In$_{2}$Al$_{2}$P$_{3}$Sb [R3m, rhombohedral] ((11-20) biaxial strain, ε$_{∥}$ = -3%, ε$_{⊥}$ = 0) was studied in HSE06, where its electronic density of states near the Fermi level (within about 0.2 eV) equals 0.034 states/eV per atom.
Within optB88-vdW, CrSn$_{2}$ [P6$_{2}$22, hexagonal] (under biaxial strain of -0.75% in the (0001) plane) is found to have an electronic density of states near the Fermi level (within about 0.2 eV) of 0.751 states/eV per atom, a spin polarization ratio near the Fermi energy of 16.62 % and a highest spin magnetic moment among all atomic sites of 2.590 Bohr magnetons.
WPd [P4/nmm, tetragonal] was studied in rev-vdW-DF2, where its electronic density of states near the Fermi level (within about 0.2 eV) equals 1.086 states/eV per atom and its average band velocity magnitude at E$_{F}$ equals 2.716 10⁵ m/s.
Within HISS, TaCo4Al3 [P4/mmm] is found to have an electronic density of states near the Fermi level (within about 0.2 eV) of 0.220 states/eV per atom.
molybdenum diphosphide (MoP$_{2}$) [P6/mmm, hexagonal] was studied in HSE06, where its electronic density of states near the Fermi level (within about 0.2 eV) equals 0.400 states/eV per atom.
Within SCAN+rVV10, B2 NiMn [Pm-3m] is found to have an electronic density of states near the Fermi level (within about 0.2 eV) of 0.534 states/eV per atom, an average band velocity magnitude at E$_{F}$ of 4.093 10⁵ m/s, a spin polarization ratio near the Fermi energy of -40.26 % and a highest spin magnetic moment among all atomic sites of 3.827 Bohr magnetons.
Within LDA, Zr$_{2}$V$_{2}$Si$_{3}$ [C2/m, monoclinic] is found to have an electronic density of states near the Fermi level (within about 0.2 eV) of 0.587 states/eV per atom.
TaNb$_{3}$B$_{4}$ [Pm-3m, cubic] (uniaxial strain ∥ [110]: +1.6%, transverse dimensions constant) was studied in SG4, where its electronic density of states near the Fermi level (within about 0.2 eV) equals 0.218 states/eV per atom, its E$_{strained}$ − E$_{unstrained}$ equals 4.196 meV/atom and its σ (uniaxial, tension positive) equals 7.102 GPa.
Mn$_{8}$Sn [I4/mmm, tetragonal] (+1% axial strain in the [001] direction) was studied in LDA, where its electronic density of states near the Fermi level (within about 0.2 eV) equals 1.192 states/eV per atom.
Within AM05, MnP-type molybdenum monoarsenide (+0.75% axial strain in the [010] direction) is found to have an electronic density of states near the Fermi level (within about 0.2 eV) of 0.601 states/eV per atom.
Within r2SCAN, CePtPO [P4/nmm, tetragonal] (under 4 GPa) (remark: doubtful: the average over energy may be far from the value at the Fermi level itself, and can even change the other way) is found to have an electronic density of states near the Fermi level (within about 0.2 eV) of 1.172 states/eV per atom.
Within LDA, MoVS2Se2 [P-6m2] is found to have an electronic density of states near the Fermi level (within about 0.2 eV) of 0.599 states/eV per atom, a spin polarization ratio near the Fermi energy of -16.82 % and a highest spin magnetic moment among all atomic sites of 0.307 Bohr magnetons.
La$_{2}$Rh$_{2}$PdSn$_{3}$ [Amm2, orthorhombic] was studied in PBEsol, where its electronic density of states near the Fermi level (within about 0.2 eV) equals 0.635 states/eV per atom.
Within PBEsol+SOC, FeRh4AgGa2 [P4/mmm] is found to have an electronic density of states near the Fermi level (within about 0.2 eV) of 0.513 states/eV per atom, a highest spin magnetic moment among all atomic sites of 3.164 Bohr magnetons and a maximum absolute m$_{orb}$ over all atomic sites of 0.066 Bohr magnetons.
Ta$_{3}$VCo$_{2}$ [Fmm2, orthorhombic] was studied in LDA, where its electronic density of states near the Fermi level (within about 0.2 eV) equals 0.933 states/eV per atom.
CsRbIrCl4Br2 [I-4m2] (+3.6% biaxial strain in the (001) plane, other dimensions held) was studied in r2SCAN, where its electronic density of states near the Fermi level (within about 0.2 eV) equals 0.644 states/eV per atom, its spin polarization ratio near the Fermi energy equals -95.27 %, its highest spin magnetic moment among all atomic sites equals 0.569 Bohr magnetons, its E$_{strained}$ − E$_{unstrained}$ equals 6.588 meV/atom and its direction-averaged in-plane stress σ$_{ip}$ (positive for tension) equals 0.877 GPa.